Task: estimate the r²SCAN+rVV10 result for a surface Ir atom (bonded to H and 9 Ir, and to 2 B of the adsorbate; 0.2 Å above the adsorbate-free surface's top heavy atom) beside reacted B2H6 (split into B2H3 (on Ir) and 3 × H (on Ir)) on pristine Ir(111) (coverage 0.98 per nm²) (remark: other products may be lower).
Answer: bond length Ir-H 1.84 Å, shortest bond length Ir-Ir 2.71 Å, longest bond length Ir-Ir 2.81 Å, shortest bond length Ir-B (to the adsorbate) 2.14 Å and longest bond length Ir-B (to the adsorbate) 2.15 Å